Calculations on IrCl3 adsorbed on Si-terminated IrSi(011) (axes b < a < c) precovered with 7.6 CH3 per nm² (surface cell area 1.57 nm²) with rev-vdW-DF2 (remark: this method missed its lab check on clean surfaces; the layer rearranges into a higher form than its reference, and a lower one may exist; it may split as it lands; a bond is so stretched that an adsorbate may be little more than its pieces; an adsorbed state may be short-lived) yield a shift in adsorption energy vs. the clean surface (positive if weaker) of 2.30 eV.

Calculations on the aqueous conversion of [Hf(HPO4)(OH)(H2O)4]⁺ (pentagonal bipyramidal, singlet, ligand bound by 2 phosphoryl O, protonated at phosphoryl O) to [Hf(HPO4)(OH)(H2O)5]⁺ (dodecahedral, singlet, ligand bound by 2 phosphoryl O, protonated at phosphoryl O) (balanced by liquid water; ligand, in any protonation state: phosphate) with r2SCAN-D4/SMD//B3LYP-D4 with no outer waters (remark: not checked against measurements) yield a standard Gibbs free energy change at 25 °C of 13.1 kJ/mol.

Calculations on FE BaTiO$_{3}$ (tetragonal, P4mm, (001) orientation) contacted on both sides by VN(001) electrodes shorted together (16 cation planes thick, ending in TiO2 below and BaO above, rock-salt VN strained to fit the film, abrupt single-domain model, polarized away from the top interface) with r2SCAN+rVV10 (remark: the same calculation in HSE06 missed its lab check; carriers spilled into the film in r2SCAN+rVV10, so barriers and fields reflect a pinned band edge, not the interface) yield an electron Schottky barrier height with polarization pointing away from the interface of -0.41 eV, an electron Schottky barrier height with polarization pointing toward the interface of -0.08 eV, a hole SBH at the interface on the tail side of the polarization vector of 2.64 eV and a hole Schottky barrier height with polarization pointing toward the interface of 2.31 eV.

With PBEsol on HSE06 geometries, we obtain for a defect pair of vanadium replacing silicon and chlorine replacing carbon in 4H-SiC (P6$_{3}$mc, hexagonal) (4H polytype, charge +1, spin 3/2, on the quasi-cubic site of C and the quasi-cubic site of Si, about Cs symmetry, nucleus: V with 4 C at 1.98 to 2.43 Å and 1 Cl at 2.35 Å, part of the defect and with the most spin) (remark: not checked against measurements) a quadrupole coupling constant e²qQ/h for ⁵¹V of -5.49 MHz.

With DFT (r2SCAN), we obtain for Ca$_{Al}$ in Ru$_{2}$Al$_{3}$ (I4/mmm, tetragonal) (lowest-energy inequivalent site) (remark: not checked against measurements) a heat of solution of calcium (references: bulk Ca and bulk Al) of 3.12 eV.

With DFT (r2SCAN), we obtain for a Zn atom (bonded to 4 O; 2.60 Å from the defect) at interstitial H (charge -1; as a hydroxyl; nearest metals Ga at 2.5 Å, Zn at 2.6 Å, Zn at 2.7 Å, Ga at 2.7 Å and Ga at 3.6 Å) in amorphous Ga-Zn-O with Ga:Zn = 1:1 (remark: not checked against measurements; a learned potential made the glass; metals trap two of the electrons; includes a lasting rearrangement of the glass; without the cell's charged background, about 0.2 eV higher per unit of positive charge; with the core hole its sign may differ) a Zn 1s binding energy shift without final-state effects, relative to the Zn average in the defect-free film of 0.41 eV and an initial-state zinc 1s core-electron binding energy minus that of the same atom without the defect of 0.43 eV.

With r2SCAN on r2SCAN+rVV10 geometries, we obtain for an N atom (bonded to H, C and Si, and to Ta of the surface; one of 2 alike) of intact adsorbed SiH2(NHtBu)2 on bare cubic TaN(100), distorted (coverage 0.65 per nm²) (remark: the thin slab distorts; the surface is metastable, as it has a lower form; the hole is probably overscreened in this small cell) a net Bader charge of the core-ionized nitrogen atom, core-hole charge included of -1.37 e and a ΔN$_{Bader}$ of the adsorbate (core-hole state minus ground state, overestimates charge transfer) of 0.50.

Calculations on the (v$_{Ga}$–Sc$_{Ga}$) defect complex in wurtzite GaN (P6$_{3}$mc, hexagonal) (charge 0, spin 3/2, about Cs symmetry, nucleus: Ga with 4 N at 1.92 to 1.94 Å, 3.9 Å from the atom with the most spin, mean of 2 alike) with hybrid DFT (HSE06) (remark: the isotropic part lacks core polarization) yield a smallest-magnitude principal value of the ⁶⁹Ga hyperfine tensor of -32.0 MHz, a middle principal value of A(⁶⁹Ga) by magnitude of -32.2 MHz and a largest-magnitude principal value of the ⁶⁹Ga hyperfine tensor of -33.0 MHz.

With binary-encounter-Bethe (BEB) theory on G0W0 levels//ωB97X-D3(BJ), we obtain for gaseous TiH(vinyl)3 (name: hydridotrivinyltitanium) (remark: not checked against measurements) a total electron-impact ionization cross section at 10 eV of 0.306 Å², a total electron-impact ionization cross section at 12 eV of 1.92 Å², a total electron-impact ionization cross section at 15 eV of 4.60 Å², a total electron-impact ionization cross section at 20 eV of 9.22 Å², a total electron-impact ionization cross section at 30 eV of 15.6 Å² and a total electron-impact ionization cross section at 50 eV of 20.4 Å².

With HSE06 ΔSCF on r2SCAN geometries, we obtain for an In atom (with a share of the trapped electrons; neighbours O at 2.09, 2.09, 2.14 and 2.63 Å; nearest metal In at 2.88 Å; 2.19 Å from the defect) at an O vacancy (charge 0; the missing O was bonded to 4 In; nearest metals In at 1.7 Å, In at 2.2 Å, In at 2.3 Å, In at 2.6 Å and In at 3.8 Å) in amorphous In2O3 (remark: not checked against measurements; a learned potential made the glass; it may ionize in a larger cell; includes a lasting rearrangement of the glass) an In 3d chemical shift in binding energy, referenced to the average of all In sites in the defect-free film of -0.42 eV.

With DFT (r2SCAN), we obtain for Hf/C co-substituted B1-Al$_{0.75}$Sc$_{0.25}$N (Hf on 4.17% of cation sites, C on 4.17% of anion sites) (zero external stress, random alloy modelled by one Al$_{34}$Sc$_{12}$Hf$_{2}$C$_{2}$N$_{46}$ SQS) (remark: the same calculation in r2SCAN+rVV10 missed its lab check) an energy referenced to the wurtzite polymorph of 201.6 meV per formula unit.

Calculations on the O atom (of those within 4 Å) whose 1s level changes most at an O vacancy holding one H (charge -1; with two electrons trapped on metals) in In-Ga-Zn oxide (amorphous, 2:1:2 metal atomic ratio) with HSE06 on r2SCAN geometries (remark: such values missed their lab check; a learned potential made the glass; most sites may ionize in a larger cell; some sites aren't minima in HSE06; some sites include a lasting rearrangement of the glass; most sites are probably less stable than at charge +1) yield a 3-site mean of the magnitude of C_Q = eQV_zz/h for O-17 bound to 1 In and 2 Zn of 3.67 MHz and a 3-site mean of the magnitude of C_Q = eQV_zz/h for O-17 bound to 1 In and 3 Zn of 3.12 MHz.